Simulation summary

Compound	System	Method	Remark	Result
trimethylsiloxy-functionalized α-cristobalite SiO<sub>2</sub>(101) (2.4 OSiMe3 and 2.4 OH per nm²) with adsorbed HBr	coverage 0.61 per nm², intact	rev-vdW-DF2//r2SCAN+rVV10	not checked against measurements; one of several forms of this termination	adsorption energy (negative if bound) -0.40 eV
Si(100)-(2×1) with one NH<sub>2</sub> and one H on each dimer (NH<sub>2</sub> all on the same side of the row) and adsorbed CH<sub>4</sub>	coverage 0.85 per nm², intact	RPBE-D3//r2SCAN+rVV10	not checked against measurements	adsorption energy (negative if bound) -0.15 eV
adsorbed SiI<sub>4</sub> on a fluorinated monoclinic HfO<sub>2</sub> (-111) surface carrying 18.3 F atoms per nm²	coverage 0.76 per nm², intact	ωB97M-V//r2SCAN+rVV10	not checked against measurements; the surface is metastable, as it has a lower form	adsorption energy (negative if bound) -0.68 eV
AlCl3(ads) on clean Ni(111)	coverage 1.20 per nm², intact	rev-vdW-DF2	the same calculation in r2SCAN+rVV10 missed its lab check; counts from the monomer, though the vapour can be largely dimers; at best metastable, as a reacted form is lower in r2SCAN+rVV10	adsorption energy (negative if bound) -1.83 eV
Ru(dmbd)(CO)3 adsorbed on Ru(10-15)	dmbd: 2,3-dimethylbutadiene	RPBE//rev-vdW-DF2	the same calculation in rev-vdW-DF2 missed its lab check	adsorption energy E<sub>ads</sub> (negative = bound) -1.39 eV; ΔE<sub>f</sub> [Ru(s), CH<sub>4</sub>(g), H<sub>2</sub>O(g), H<sub>2</sub>(g) reference] 10.80 eV
Ru(EtCp)2 adsorbed on hydroxylated α-Al2O3(0001), with 15.3 bridging OH per nm²	coverage 0.73 per nm², intact	RPBE-D3//r2SCAN+rVV10	not checked against measurements	adsorption energy (negative if bound) -1.07 eV
HF on N/Ir(211) at an N precoverage of 3.7 atoms/nm²	1.09 nm² cell	r2SCAN+rVV10//rev-vdW-DF2	the same calculation in rev-vdW-DF2 missed its lab check on clean surfaces	adsorption energy E<sub>ads</sub> (negative = bound) -0.41 eV; E<sub>ads</sub> − E<sub>ads</sub>(clean surface), positive if weaker -0.02 eV
SiH3(NEt2) adsorbed on bare Ge(100), with buckled dimers (p(2×2))	coverage 0.78 per nm², intact	r2SCAN+rVV10	this method missed its lab check	adsorption energy (negative if bound) -1.41 eV